DFT results

With r²SCAN+U, we obtain for the (001) CrCsP2O7 surface [P2_1/c, No. 14] (outermost layer O, subsurface O and Cs) a moment within spheres of topmost atoms (Cr) of 2.33 μB.

With r²SCAN+U, we obtain for the (110) olivine FePO4 surface [Pnma, No. 62] (outermost layer half a plane of O, subsurface Fe, half a plane of O and P) a moment within spheres of topmost atoms (Fe) of 3.82 μB.

With r²SCAN, we obtain for the (101) CoLaSb2 surface [P4/nmm, No. 129] (outermost layer Sb, subsurface CoSb) a moment within spheres of topmost atoms (Co) of 1.54 μB.

Calculations on the (10-10) hexagonal NiSe surface (outermost layer Se, subsurface 2 Ni) with r²SCAN yield a moment within spheres of topmost atoms (Ni) of 1.14 μB.

With r²SCAN+U, we obtain for the (111) Ni2SiO4 surface [Fd-3m, No. 227] (outermost layer half a plane of Ni, subsurface 4 O) a moment within spheres of topmost atoms (Ni) of 1.52 μB.

With r²SCAN, we obtain for the (14-50) YGd3O6 surface [R-3, No. 148] (outermost layer O (out of GdO), subsurface O, Gd (out of GdO) and Gd4Y2O8) a moment within spheres of topmost atoms (Gd) of 6.74 μB.

Calculations on the (010) V6Fe4Mn3O24 surface [P-1, No. 2] (outermost layer O (out of FeO3), subsurface FeO2 (out of FeO3) and V) with r²SCAN+U yield a moment within spheres of topmost atoms (Fe) of 3.77 μB and a moment within spheres of topmost atoms (Mn) of 4.03 μB.

Calculations on the (001) surface of Ba2Cu3O4Cl2 [I4/mmm] (ending in half a plane of Cl over Ba) with r²SCAN yield a moment within spheres of topmost atoms (Cu) of 0.54 μB.

With r²SCAN+U, we obtain for the (001) surface of Sr2NiUO6 [P21/c] (ending in half a plane of Sr2O2 over 2 O) a moment within spheres of topmost atoms (Ni) of 1.63 μB.

Calculations on the (10-10) RuBiSbO6 surface [P-31c, No. 163] (outermost layer Sb (out of RuSb), subsurface half a plane of O, half a plane of O, Ru (out of RuSb) and Bi2O4) with r²SCAN yield a moment within spheres of topmost atoms (Ru) of 1.36 μB.

Calculations on the (10-10) surface of Sc6FeGa2 [P-62m] (ending in Sc over Ga) with r²SCAN yield a moment within spheres of topmost atoms (Fe) of 2.09 μB.

Calculations on the (100) CuAu-I-type PtMn surface (outermost layer half a plane of Mn, subsurface Pt) with r²SCAN yield a moment within spheres of topmost atoms (Mn) of 4.19 μB.

Calculations on the (010) CrLiSi2O6 surface [P2_1/c, No. 14] (outermost layer half a plane of Li2O4, subsurface CrSi2O2, O, O, O, O, CrSi2O2 and Li2O4) with r²SCAN+U yield a moment within spheres of topmost atoms (Cr) of 2.34 μB.

With r²SCAN+U, we obtain for the (010) surface of CoCrF5 [Immm] (ending in F over CoCrF3) a moment within spheres of topmost atoms (Co) of 2.62 μB and a moment within spheres of topmost atoms (Cr) of 2.34 μB.

With r²SCAN, we obtain for the (0001) surface of YMg2Ni9 [R-3m] (ending in half a plane of Ni over Mg) a moment within spheres of topmost atoms (Ni) of 0.62 μB.

With r²SCAN+rVV10, we obtain for the (010) VBa2S4 surface [P2_1/m, No. 11] (outermost layer half a plane of S, subsurface Ba2VS2 and 2 S) a moment within spheres of topmost atoms (V) of 0.81 μB.